First-principles data

With r²SCAN, we obtain for monoclinic Ni15Ti4O24 [Cm, #8] a shear elastic modulus of 77 GPa and an elastic modulus of 198 GPa.
Calculations on AlGeO3 [P-31m] with TASK yield a calculated Eg of 4.89 eV.